formula & symmetry & system & method & result \\
\hline
FeCrV2O8 & P1 & - & r²SCAN+U & E(lowest collinear) − E(spin spiral) 1.4 meV per magnetic atom; spin-spiral rotation angle per unit length 254 ° per nm; pitch length of the magnetic spiral 14 Å; deviation from collinearity of the nearest mutually rotated spins in the spin spiral 72 ° \\
RhTaMoO7 & P6_3mc & - & r²SCAN+rVV10 & computed electronic band gap 1.48 eV \\
CrMn2Co3B3 (201) & Pmma & - & r2SCAN & γ_surf 2.82 J/m^2 \\
MgNiFeSnSe4 & Pmmn & - & r²SCAN+rVV10 & mean atomic volume 21.7 Å³/atom \\
Cu17Sn16 & P-6m2 & - & r2SCAN & crystallographic density D_x 8.18 g cm⁻³; cohesive energy 3.57 eV/atom; D(E_F) 0.297 per eV per atom \\
LiSrCuO2 & P-1 & - & r2SCAN & crystallographic density D_x 4.62 g cm⁻³; formation energy ΔE_cp relative to the most competing phases 44 meV atom⁻¹; cohesive energy 4.53 eV/atom \\
Ca3C3Se & P-6m2 & - & diffusion Monte Carlo on cohesion (with LDA's fixed nodes, against r²SCAN) & DMC correction to E_coh -0.15 eV/atom \\
MoF6·H2O & Cm & - & HSE06 & computed smallest direct gap 4.93 eV \\
RuWO6 & P-1 & - & r²SCAN+rVV10 & crystallographic density D_x 6.63 g cm⁻³; formation energy ΔE_cp relative to the most competing phases 115 meV atom⁻¹; cohesive energy 5.55 eV/atom; D(E_F) 0.12 per eV per atom \\
AuTaO4 & C2/c & - & r2SCAN & enthalpy of formation -1.81 eV/atom \\
Ca(BrO3)2 (100) & Fdd2 & - & r2SCAN & E_vac − E_VBM 7.49 eV \\
TaMn & Pm-3m & double counting: fixed, bands: r2scan, kelvin: 600 & r²SCAN+DMFT at 600 K with a fixed double counting, paramagnetic & computed paramagnetic-phase band gap from dynamical mean-field theory 0.0 eV; correlation-induced mass enhancement calculated with DMFT 1.11 \\